Simulation summary

Within r2SCAN meta-GGA, the (100) surface of La4In2O [I4/mmm] (7.3 Å film) is found to have a surface energy of 0.90 J/m2.
Within SevenNet-l3i5+D3(BJ) (machine-learned potential), the (11-20) surface of Na2ZrTeO6 [R-3] (8.3 Å film) is found to have a surface energy of 1.44 J/m2.
Within r²SCAN+rVV10, the (001) surface plane of WMo₂Ge₆ [Fmmm] (film thickness 14.0 Å) (remark: doubtful: it includes the strain energy of another functional's geometry) is found to have a surface energy of 2.09 J/m2.
The (001) surface of Ba2VO4 [I4/mmm] (13.3 Å film) was studied in MS0 (remark: doubtful: it includes the strain energy of another functional's geometry), where its surface energy equals 0.32 J/m2.
The (110) surface plane of orthorhombic PtGe (film thickness 9.4 Å) was studied in HSE06 hybrid DFT (remark: doubtful: it includes the strain energy of another functional's geometry), where its surface energy equals 1.36 J/m2.
Within PET-OMat-S (machine-learned potential), the (101̄0) surface plane of ScZrIn [P6₃/mmc] (film thickness 17.3 Å) is found to have a surface energy of 1.27 J/m2.
The (101̄1) surface plane of Pd₂AgSn₄ [R3̄m] (film thickness 11.2 Å) was studied in MACE-MPA-0 (machine-learned potential), where its surface energy equals 0.58 J/m2.
The (101̄0) surface plane of rhombohedral NaN₃ (film thickness 8.4 Å) was studied in r2SCAN meta-GGA, where its surface energy equals 0.47 J/m2.
The (110) surface plane of Zr₄Zn₃Al [P4/mmm] (film thickness 8.6 Å) was studied in GGA-PBEsol, where its surface energy equals 1.75 J/m2.
The (111) surface plane of Cs₂PoI₆ [Fm3̄m] (film thickness 6.8 Å) was studied in DFT-LDA (remark: doubtful: it includes the strain energy of another functional's geometry), where its surface energy equals 0.09 J/m2.
The (001) surface of BaZnCl4 [Pbcn] (6.8 Å film) was studied in vdW-DF2 (remark: doubtful: it includes the strain energy of another functional's geometry), where its surface energy equals 0.24 J/m2.
The (001) surface plane of BaPdIn [C2/m] (film thickness 22.8 Å) was studied in PET-OMat-S (machine-learned potential), where its surface energy equals 0.30 J/m2.
Within PET-OMAD-S (machine-learned potential), the (110) surface plane of Ba₃Au [Cmcm] (film thickness 4.2 Å) is found to have a surface energy of 0.27 J/m2.
The (110) surface plane of CaYAuSn [F4̄3m] (film thickness 12.9 Å) was studied in mBEEF (remark: doubtful: it includes the strain energy of another functional's geometry), where its surface energy equals 0.68 J/m2.
Within revTPSS, the (010) surface plane of LiAlSe₂ [Pna2₁] (film thickness 4.1 Å) (remark: doubtful: it includes the strain energy of another functional's geometry) is found to have a surface energy of 0.25 J/m2.
The (100) surface plane of CaNi₂In₂ [I4/mmm] (film thickness 6.5 Å) was studied in GGA-PBEsol, where its surface energy equals 1.02 J/m2.
Within PET-OMat-S (machine-learned potential), the (110) surface plane of MgAg₂In [Fm3̄m] (film thickness 4.7 Å) is found to have a surface energy of 0.60 J/m2.
Within HSE06 hybrid DFT, the (010) surface plane of Au₂Al [Cmc2₁] (film thickness 8.8 Å) (remark: doubtful: it includes the strain energy of another functional's geometry) is found to have a surface energy of 1.18 J/m2.
The (100) surface plane of VGe₂ [I4/mmm] (film thickness 9.7 Å) was studied in HSEsol (remark: doubtful: it includes the strain energy of another functional's geometry), where its surface energy equals 2.10 J/m2.
The (112̄0) surface plane of Cd₂ZnSe₃ [P3m1] (film thickness 6.3 Å) was studied in HSE06 hybrid DFT, where its surface energy equals 0.33 J/m2.
The (101̄0) surface plane of Cd₆S₂Se₃Te [P31m] (film thickness 6.4 Å) was studied in GGA-PBEsol, where its surface energy equals 0.35 J/m2.
The (112̄0) surface plane of In₅N₄P [R3m] (film thickness 3.6 Å) was studied in r²SCAN+D4+SOC, where its surface energy equals 0.99 J/m2.
Within MACE-MPA-0 (machine-learned potential), the (010) surface plane of Sc₃As₂ [Pnma] (film thickness 5.8 Å) is found to have a surface energy of 1.33 J/m2.
The (11-20) surface of ScAuSi [P-6m2] (4.2 Å film) was studied in r2SCAN meta-GGA, where its surface energy equals 1.55 J/m2.
Within MEAM (force field), the (001) surface plane of V₂Pd₅ [C2/c] (film thickness 3.5 Å) is found to have a surface energy of 2.09 J/m2.
The (100) surface of Cs2NbCl4I2 [I4/mmm] (7.7 Å film) was studied in optB88-vdW (remark: doubtful: it includes the strain energy of another functional's geometry), where its surface energy equals 0.22 J/m2.
Within GGA-PBEsol, the (010) surface of Co2Pt2Cu [Imm2] (5.4 Å film) is found to have a surface energy of 2.31 J/m2.
The (001) surface plane of In₃Se₂S₂ [C2/m] (film thickness 13.3 Å) was studied in PET-OMat-S (machine-learned potential), where its surface energy equals 0.16 J/m2.
Within HISS, the (110) surface plane of CrPd₄ [I4/m] (film thickness 8.6 Å) (remark: not the ground state; doubtful: it includes the strain energy of another functional's geometry) is found to have a surface energy of 1.55 J/m2.
The (010) surface plane of RuAsSe [P2₁/c] (film thickness 9.1 Å) was studied in revTPSS (remark: doubtful: it includes the strain energy of another functional's geometry), where its surface energy equals 1.24 J/m2.
Within r2SCAN meta-GGA, the (110) surface of Ta3Mo3C4 [P4mm] (8.8 Å film) is found to have a surface energy of 1.74 J/m2.
The (001) surface of GeO2 [Pnma] (12.2 Å film) was studied in optB86b-vdW (remark: doubtful: it includes the strain energy of another functional's geometry), where its surface energy equals 1.48 J/m2.